When an ordered monolayer of the alkyne C20H38 (R-C≡CH → RCC* + ½ H2, R = octadecyl) on unmodified platinum (111) (4.28 molecules/nm², 2 per cell) is calculated with rev-vdW-DF2 (remark: not checked against measurements), the work function of the bare surface is 5.98 eV.
We ran rev-vdW-DF2 on an ordered monolayer of the thiol C10H5F17S (R-SH → RS* + ½ H2, R = 1H,1H,2H,2H-perfluorodecyl) on unmodified aluminum (111) (2.42 molecules/nm², 1 per cell) (remark: not checked against measurements) and found that its work function of the bare surface is 4.27 eV.
We ran optB88-vdW on rev-vdW-DF2 geometries on an ordered monolayer of the phosphonic acid C12H27O3P (R-PO(OH)2 → RPO3H* + ½ H2, R = dodecyl) on unmodified ruthenium (0001) (4.54 molecules/nm², 2 per cell) (remark: not checked against measurements; noisy by about 0.05 eV) and found that its work function of the bare surface is 5.32 eV.
When an ordered monolayer of the alcohol C18H38O (R-OH → RO* + ½ H2, R = octadecyl) on unmodified iridium (111) (3.93 molecules/nm², 1 per cell) is calculated with rev-vdW-DF2 (remark: not checked against measurements), the work function of the bare surface is 5.78 eV.
We ran optB88-vdW on rev-vdW-DF2 geometries on an ordered monolayer of the thiol C11H22S (R-SH → RS* + ½ H2, R = undec-10-enyl) on unmodified gold (111) (4.58 molecules/nm², 1 per cell) (remark: not checked against measurements; noisy by about 0.05 eV; without the herringbone reconstruction) and found that its work function of the bare surface is 5.46 eV.
When an ordered monolayer of the amine C8H19N (R-NH2 → RNH2*, R = octyl) on bare tetragonal W2N(001), of the β-Mo2N type (5.46 molecules per nm², 1 per cell) is calculated with BEEF-vdW on rev-vdW-DF2 geometries (remark: not checked against measurements), the work function of the bare surface is 4.18 eV.
We ran optB88-vdW on rev-vdW-DF2 geometries on an ordered monolayer of the amine C10H6F17N (R-NH2 → RNH2*, R = 1H,1H,2H,2H-perfluorodecyl) on clean RuAl(110) (3.19 molecules/nm², 2 per cell) (remark: not checked against measurements; r2SCAN+rVV10's magnetism here may be an artefact; noisy by about 0.05 eV) and found that its work function of the bare surface is 4.92 eV.
We ran optB88-vdW on rev-vdW-DF2 geometries on an ordered monolayer of the phosphonic acid C10H6F17O3P (R-PO(OH)2 → RPO3* + H2, R = 1H,1H,2H,2H-perfluorodecyl) on unmodified rhodium (111) (3.22 molecules/nm², 2 per cell) (remark: not checked against measurements; noisy by about 0.05 eV) and found that its work function of the bare surface is 5.46 eV.
When an ordered monolayer of C6H6O (R-OH → RO* + ½ H2, R = phenyl) on unmodified tungsten (110) (4.72 molecules/nm², 2 per cell) is calculated with optB88-vdW on rev-vdW-DF2 geometries (remark: not checked against measurements; noisy by about 0.05 eV), the work function of the bare surface is 5.07 eV.